Ca9In2O12 (P1) | HSE06 hybrid DFT | computed minimum direct energy gap: 4.57 eV
MgWN2 (R3m), hydrogen in an interstitial position | the study of a defect (r²SCAN, against HSE06's band edges) | defect formation energy for a midgap Fermi level, minimized over the allowed atomic chemical potentials: 3.51 eV
Cs2(N3)I (I4/mmm), (100) face | r²SCAN+rVV10 | ionisation energy: 4.94 eV
BaSiP2 (I-42d) | HSE06 hybrid DFT | computed energy gap: 1.51 eV